crystal, system, theory, remark, O Bader charge (ground state) [e], "Q_Bader of O (final state, incl. core-hole charge) [e]", "ΔN_Bader of the adsorbate (core-hole state minus ground state, overestimates charge transfer)"
α-cristobalite SiO2(101) slab terminated by 2.4 Me3SiO and 2.4 OH groups per nm² of surface, "O atom (in N2O; bonded to N, and to Si of the surface) of reacted N2O (turned into CH3N2O (with CH3 from the slab, on Si)), surface concentration Γ = 0.61 nm⁻²", r2SCAN on r2SCAN+rVV10 geometries, one of several forms of this termination; other products may be lower, -0.99, -0.57, 0.35